DFT results

DFT-PBEsol run on Co2InSb [C2/m] finished: minimum interatomic distance = 2.483 angstrom
PBE+D3 run on Cs2LiCl3 [Cmcm], (1 1 0)-oriented surface, 4.2 Å thick film finished: calculated Eg (direct) = 4.528 eV